Simulation summary

## CdP4 (P21/c)
r²SCAN+rVV10 results
theoretical density: 3.85 g/cc
energy relative to competing phases: -30 meV per atom
cohesive energy of the solid: 3.24 eV per atom
observed: density = 3.9 g/cm³ (monoclinic)

## cubic PbSc<sub>3</sub>N (Pm-3m)
r²SCAN+rVV10 results
theoretical density: 6.68 g/cc
energy relative to competing phases: 4 meV per atom
cohesive energy of the solid: 5.34 eV per atom
electronic DOS g(E<sub>F</sub>): 0.61 per eV per atom

## rhombohedral ordered Sb<sub>2</sub>Te<sub>1.5</sub>Se<sub>1.5</sub> (R3m)
r²SCAN+rVV10 results
theoretical density: 6.12 g/cc
energy relative to competing phases: 5 meV per atom
cohesive energy of the solid: 2.89 eV per atom

## tetragonal Ni<sub>12</sub>Mn<sub>3</sub>W (P4/mmm)
DFT-r2SCAN results
theoretical density: 9.65 g/cc
energy relative to competing phases: 14 meV per atom
cohesive energy of the solid: 4.75 eV per atom
electronic DOS g(E<sub>F</sub>): 0.56 per eV per atom